amorphous SiO2/Ca interface by r2SCAN (remark: a learned potential made the glass) -> effective gate work function φm,eff 3.019 eV, electrode work function (WF) after interface cleavage 2.772 eV
amorphous SiO2/Mn3In interface by r2SCAN (remark: a learned potential made the glass) -> effective gate work function φm,eff 4.283 eV, electrode work function (WF) after interface cleavage 4.319 eV, work per unit area to separate the interface without relaxation 0.163 J m-2
amorphous HfSiO4/SnTi interface by r2SCAN (remark: a learned potential made the glass; this method failed a lab check: effective work function on HfO₂) -> effective gate work function φm,eff 4.145 eV
amorphous ZrO2/Ta3Ni interface by r2SCAN (remark: a learned potential made the glass; this method failed a lab check: effective work function on HfO₂) -> effective gate work function φm,eff 3.910 eV